{"formula": "W", "sg": "No. 229", "case": "under uniaxial compression along [100], all other stress components relaxed", "xc": "r2SCAN", "shortest W–W bond length at peak stress among bonds present in the unstrained crystal [angstrom]": 2.72, "largest separation of initially neighboring tungsten atoms at the highest stress reached [angstrom]": 3.29}